We ran vdW-DF-C09 on KAg$_{2}$AsO$_{4}$ [I-42m] (+3% uniaxial strain along [110], other dimensions held) and found that its calculated bandgap energy is 0.18 eV.